When lead on the magnesium site (Pb_Mg) (13-fold site) in Mg2Ga (P-62m) (1-in-18 replacement) is calculated with DFT (r2SCAN), the lattice parameter along the a axis is 7.784 Å, the unit-cell parameter c is 3.444 Å, the ⟨d_NN⟩ (dopant site, 13-fold coordination) is 3.206 Å and the atomic volume change ΔΩ/Ω_0 is 2.308 %.
We ran DFT (r2SCAN) on La5YIn6 (Immm) and found that its lattice parameter along the a axis is 5.547 Å, its b-axis length is 7.824 Å, its unit-cell parameter c is 16.67 Å, its mass per unit volume is 6.759 g cm⁻³, its mean distance to the closest neighbouring atom is 3.321 Å and its shortest interatomic distance is 3.261 Å.
When potassium on the calcium site (K_Ca) in K2NiF4-type calcium orthosilicate (1-in-10 replacement) is calculated with DFT (r2SCAN), the lattice parameter along the a axis is 3.579 Å, the unit-cell parameter c is 11.79 Å, the ⟨d_NN⟩ (dopant site, 9-fold coordination) is 2.586 Å and the atomic volume change ΔΩ/Ω_0 is 1.476 %.
When La substituting for Sr in SrPtPd2As (C2/m) (1 in 6) is calculated with DFT (r2SCAN), the lattice parameter along the a axis is 8.400 Å, the b-axis length is 8.398 Å, the unit-cell parameter c is 5.552 Å, the ⟨d_NN⟩ (dopant site, 16-fold coordination) is 3.324 Å and the atomic volume change ΔΩ/Ω_0 is -0.018 %.
When NbNi2Si2 (I4/mmm) is calculated with DFT (r2SCAN), the lattice parameter along the a axis is 3.587 Å and the unit-cell parameter c is 9.921 Å.
When PtZn8 (I4/mmm) is calculated with DFT (r2SCAN), the lattice parameter along the a axis is 8.162 Å, the unit-cell parameter c is 3.778 Å, the mass per unit volume is 9.475 g cm⁻³, the mean distance to the closest neighbouring atom is 2.692 Å and the average distance from Zn to its 12 nearest neighbors is 2.704 Å.
We ran DFT (r2SCAN) on molybdenum on the aluminum site (Mo_Al) in vanadium aluminium carbide MAX phase (P6_3/mmc) (1-in-8 replacement) and found that its lattice parameter along the a axis is 2.881 Å, its unit-cell parameter c is 13.19 Å, its ⟨d_NN⟩ (dopant site, 12-fold coordination) is 2.815 Å and its atomic volume change ΔΩ/Ω_0 is 0.267 %.
When arsenic on the oxygen site (As_O) (site 3 of 3) in thortveitite-type indium pyrosilicate (1-in-28 replacement) is calculated with DFT (r2SCAN), the lattice parameter along the a axis is 6.721 Å, the b-axis length is 8.794 Å, the unit-cell parameter c is 4.739 Å, the mean dopant–nearest-neighbour distance is 2.214 Å and the atomic volume change ΔΩ/Ω_0 is 3.523 %.